Simulation summary

When the substitutional-interstitial Ti-B pair (Ti on the Mo site) in Mo (Im3̄m) (108-site cell, d_pair = 1.98 Å, 4 host neighbors in common, CN(B–Mo) = 5) is calculated with r2SCAN meta-GGA, the V_rel(pair) − ΣV_rel(isolated defects) is -0.8 Å³, the greatest distance moved by a host atom is 0.41 Å, the q_Bader(Ti) is 1.19 e, the shortest Ti-Mo interatomic distance is 2.60 Å, the off-center displacement of Ti is 0.41 Å and the q_Bader(B) is -1.12 e.